- zinc-blende BP (space group F-43m), interstitial As: HSE06 (remark: a lower state may be missing; this method missed its lab check) most positive thermodynamically stable charge state 1 e, lower limit of the stable charge states -1 e
- paratellurite (O2Te), interstitial Cl (Cl_i): r2SCAN with HSE06 band edges (remark: a lower state may be missing) most positive thermodynamically stable charge state 1 e, lower limit of the stable charge states -1 e
- zincblende TeZn, interstitial H (H_i): r2SCAN+rVV10 with HSE06 band edges most positive thermodynamically stable charge state 1 e, lower limit of the stable charge states -1 e
- cubic perovskite O3SrTi, substitutional Cr impurity at the Ti site (Cr_Ti): HSE06 (remark: a further charge may be stable; this method missed its lab check) most positive thermodynamically stable charge state 2 e, lower limit of the stable charge states -1 e